| Crystal | System | Functional | Remark | Interaction energy (0.8 Å apart) [eV] | Interaction energy (0.9 Å apart) [eV] | Interaction energy (1 Å apart) [eV] | Interaction energy (1.1 Å apart) [eV] | Interaction energy (1.2 Å apart) [eV] |
|---|---|---|---|---|---|---|---|---|
| isolated Ni⁰–Sr⁰ atom pair | lowest-energy electronic solution found, vs. two non-interacting atoms | scalar-relativistic MP2 | not checked against measurements | 300.5 | 173.5 | 103.4 | 62.32 | 37.11 |